We ran RPBE//rev-vdW-DF2 on an adlayer of Cp on Al-terminated NiAl(100) (1.0 nm² cell) (remark: not checked against measurements) and found that its mean formation energy per adsorbate at 1.0 per nm², against CH4(g) and H2(g) is 5.27 eV, its mean formation energy per adsorbate at 2.0 per nm², against CH4(g) and H2(g) is 5.42 eV, its mean formation energy per adsorbate at 3.0 per nm², against CH4(g) and H2(g) is 5.54 eV and its mean formation energy per adsorbate at 4.0 per nm², against CH4(g) and H2(g) is 6.21 eV. We ran rev-vdW-DF2 on C adatoms on Al-terminated D023-ZrAl3(110) (1.47 nm² cell) (remark: not checked against measurements; the surface itself rearranges; lies above a mixture of thinner and denser layers in rev-vdW-DF2) and found that its mean formation energy per adsorbate at 4.1 per nm², against CH4(g) and H2(g) is 2.10 eV and its mean formation energy per adsorbate at 6.1 per nm², against CH4(g) and H2(g) is 1.92 eV. When NH2 adlayer on the Si/Ti-terminated Ti5Si3(0001) surface (1.44 nm² cell) is calculated with optB88-vdW//rev-vdW-DF2 (remark: not checked against measurements; the surface itself rearranges; the program warned about an electronic state), the mean formation energy per adsorbate at 12.5 per nm², against NH3(g) and H2(g) is -0.44 eV. When an adlayer of atomic O on Rh(100) (1.16 nm² cell) is calculated with r²SCAN+rVV10//rev-vdW-DF2 (remark: the surface itself rearranges; may be far too high, as forms that rebuild the surface were set aside), the adsorbate formation energy averaged over the layer, 13.8 nm⁻², with the chemical potential set by O2(g) is -1.64 eV, the adsorbate formation energy averaged over the layer, 16.3 nm⁻², with the chemical potential set by O2(g) is -1.47 eV and the adsorbate formation energy averaged over the layer, 17.2 nm⁻², with the chemical potential set by O2(g) is -1.34 eV.